First-principles data

Q: What does PET-MAD-S 1.6 (machine-learned potential) give for Nb_Cu in TiCu2Al (Fm-3m) (1/16 substitution)?
A: The substitutional energy is 1.15 eV.

Task: estimate the hybrid DFT (HSE06) result for O_Cl (next to 1 Mn) in Rb2MnCl4 (I4/mmm) (1/16 substitution).
Answer: substitutional energy 2.03 eV

Q: What does WC give for Si substituting for Ga (site 1 of 2) in InGa2AlAs4 (Pmm2) (1 in 8) (remark: doubtful: it includes the strain energy of another functional's geometry)?
A: The substitutional energy is 1.28 eV.

Q: What does DFT (r2SCAN) give for Zn substituting for Al in Sr3Ga2Al2 (C2/m) (1 in 8)?
A: The substitutional energy is 0.18 eV.

Task: estimate the PET-OMat-S+D3(BJ) (machine-learned potential) result for Pb_Si (site 2 of 4) in RuSi4P4 (P1) (1/16 substitution).
Answer: substitutional energy 1.96 eV

Task: estimate the optB86b-vdW result for Ti_Si in hexagonal WSi2 (1/18 substitution) (remark: doubtful: it includes the strain energy of another functional's geometry).
Answer: substitutional energy 0.09 eV

Q: What does r²SCAN+rVV10 give for V substituting for Cr in Y2CrMoCSi2 (Cm) (1 in 4) (remark: doubtful: it includes the strain energy of another functional's geometry)?
A: The substitutional energy is -0.67 eV.

Q: What does DFT (r2SCAN) give for Mn_Ni in Ru3NiAl4 (I4/mmm) (1/4 substitution)?
A: The substitutional energy is 0.60 eV.